α-cristobalite SiO2(101) with 4.9 single silanols per nm², band of the O-H stretch of OH bonded to Si (one mode per cell) at the reacting site before the step Sn-O-H* + HfCl4 → Sn-O-HfCl3* + HCl (earlier: SnCl4 binds at O-H and loses Cl as HCl, then H2O replaces the grafted group's Cl with OH, releasing HCl (three times)), 1.6 nm² cell by rev-vdW-DF2 => avg. bond length (stretching bonds) 0.974 Å